r²SCAN+rVV10 predicts that Ga4Al3As7 [Cm, monoclinic] (ordered Cm structure with 43% unlike-atom pairs) (remark: doubtful: it includes the strain energy of another functional's geometry) has an E − E(Cm order, 48% unlike pairs) of -0.252 meV per atom.